Computed values

DFT-r2SCAN predicts that Sc3TiB8 (Fmmm) has a phonon-limited resistivity at 300 K along the best direction in r2SCAN, with any correction for spin-orbit coupling of 9.22 μΩ cm.

perturbation theory (r²SCAN) gives Ca7Ge2Bi2 (R-3m) (temperature: 900, bands: hse06, carriers: holes, doping: 19) an electronic permittivity, as AMSET was given it of 9.1.

DFT-r2SCAN gives Nd₁₄Bi₆O₁₅ (No. 71) a contrast of the reflectance between polarisations at 633 nm of 66 points and a redness a* less yellowness b* of 37.

DFT-r2SCAN predicts that the (210) surface of Zr5Si4 (P41212) has a surface energy of 2.07 J/m2.